First-principles data

compound; space group; case; method; remark; E_vac − E_CBM [eV]
ferropseudobrookite (iron dititanate); -; (100)-oriented surface, half a layer of FeTi2O5 termination above FeTi2O5, from the bulk band edges; r2SCAN+U; -; 3.68
Ho2O3; Ia-3; (110) surface, ending in HoO2 over O, 2 Ho, O, HoO2 and Ho4O6, from the bulk band edges; r2SCAN; 4f levels left out; 0.85
orthorhombic CaTi2O5 (111) surface; No. 55; Ca termination above 2 O, from the bulk band edges; r2SCAN; -; 3.48
monoclinic CuAuSe4 (100) surface; No. 11; Cu termination above Se, from the bulk band edges; r2SCAN; -; 4.48
orthorhombic potassium strontium hexanitrocuprate(II) (K2SrCu(NO2)6); No. 69; (100)-oriented surface, N termination above K2O4, from the bulk band edges; HSE06; -; 3.47
monoclinic Ba2SrSnSe4 (001) surface; No. 10; half a layer of BaSn termination above 2 Se, from the bulk band edges; HSE06; -; 1.04
monoclinic InSb2S4F (20-1) surface; No. 12; F termination above In, from the bulk band edges; r2SCAN+rVV10; -; 4.85
triclinic Ge4Se3S (001) surface; No. 2; 2 Ge termination above SeS, from the bulk band edges; r2SCAN+rVV10; -; 3.78
tetragonal Mn4OF6 (100) surface; No. 137; Mn2OF2 termination above 2 F, from the bulk band edges; HSE06; -; 1.80
monoclinic PtGeSeS2 (001) surface; No. 12; S termination above Ge, from the bulk band edges; HSE06; -; 4.50
hexagonal W7MoSe16 (0001) surface; No. 187; 4 Se termination above W3Mo, from the bulk band edges; HSE06; -; 3.73
orthorhombic Rb2SiAs2 (010) surface; No. 72; Rb termination above As, from the bulk band edges; HSE06; -; 0.86
tetragonal CaBiS2F (001) surface; No. 129; S termination above Bi, from the bulk band edges; HSE06; -; 4.16
scandium aluminate perovskite (100) surface; -; 2 O termination above Sc, from the bulk band edges; r2SCAN; -; 1.86
tetragonal CuScOSe (101) surface; No. 129; Sc termination above CuO, from the bulk band edges; HSE06; -; 1.95
rock salt lanthanum nitride (210) surface; -; LaN termination above LaN, from the bulk band edges; r2SCAN; -; 2.36
HgP2; R3m; (0001) surface, ending in P over P and Hg, from the bulk band edges; r2SCAN+rVV10; -; 4.45
monoclinic TaS4 (10-1) surface; No. 15; S termination above 2 S and S, from the bulk band edges; r2SCAN+rVV10; -; 3.93
orthorhombic Ba2ZnF6 (001) surface; No. 64; half a layer of F termination above F, from the bulk band edges; r2SCAN; -; 1.54
monoclinic CdSbS2Br (001) surface; No. 12; Br termination above Cd, from the bulk band edges; HSE06; -; 5.00
triclinic CoAuF6 (-212) surface; No. 2; half a layer of F termination above half a layer of F and F, from the bulk band edges; r2SCAN+U+rVV10; -; 7.69
double perovskite strontium magnesium tungstate (001) surface; No. 87; half a layer of Sr2O2 termination above MgWO4, from the bulk band edges; r2SCAN; -; 0.74
monoclinic bismuth indate (BiInO3); No. 15; (11-1)-oriented surface, O termination above BiO, from the bulk band edges; HSE06; -; 3.34
monoclinic CoGeS (100) surface; No. 14; S termination above Co, from the bulk band edges; r2SCAN; -; 5.12
orthorhombic Sr3SiO (001) surface; No. 62; 2 Sr termination above Sr, from the bulk band edges; HSE06; -; 1.12
monoclinic Ca3HfZr2N6 (11-2) surface; No. 12; 3 N termination above Ca3HfZr2, from the bulk band edges; r2SCAN; -; 2.65
SrGaAlTe4; P4/nbm; (100) surface, ending in 2 Te over SrGaAl, from the bulk band edges; HSE06; -; 4.30
AgGaS2; Pna21; (110) surface, ending in AgS over Ag, from the bulk band edges; r2SCAN; -; 4.75
Zn3Ta2O8; C2/c; (001) surface, ending in half a plane of Zn over 2 O, from the bulk band edges; HSE06; -; 2.42
stannite-type Cu2CdSiTe4 (110) surface; -; CdSiTe2 termination above Te, from the bulk band edges; r2SCAN+rVV10; -; 4.25
orthorhombic rubidium peroxide (Rb2O2); No. 71; (011)-oriented surface, Rb termination above O, from the bulk band edges; HSE06; The ionisation energy lies outside the usual range, so it may be wrong; -0.89
monoclinic Sr2Cu2S3 (20-1) surface; No. 12; Cu termination above S, from the bulk band edges; HSE06; -; 3.02